Computed values

C5Ti5V (space group C2/m) by r²SCAN => elastic shear modulus 163 GPa, Young's modulus 397 GPa, Poisson coefficient 0.22, D_calc 4.92 g/cm³, modulus of hydrostatic compression 236 GPa, A_U 0.06
Ag2AuBaIn (space group Imm2) by r²SCAN => density of states at the Fermi energy including spin-orbit interaction 0.37 per eV per atom